α-quartz SiO2 [P3221], N substitutional on O complexed with an interstitial Cu atom, charge +1, spin 1/2, about C1 symmetry, nucleus: O with 2 Si at 1.63 to 1.64 Å, 2.64 Å from the atom with the most spin; DFT-HSE06; p-orbital spin population in the atom's PAW sphere 0.011 electrons
InGaZnO4 with an amorphous structure, O atom (bonded to 3 In and 2 Ga; 3.87 Å from the defect) at interstitial H (charge +1; as a hydroxyl; nearest metals In at 2.5 Å, Ga at 2.6 Å, Ga at 2.7 Å, Zn at 2.7 Å and In at 3.0 Å); DFT-r2SCAN (remark: not checked against measurements; a learned potential made the glass; without the cell's charged background, about 0.2 eV higher per unit of positive charge; with the core hole its sign may differ); O 1s BE shift (initial state only) vs. mean O BE of the defect-free film 0.51 eV; defect-induced initial-state shift in the O 1s binding energy of the same atom 0.06 eV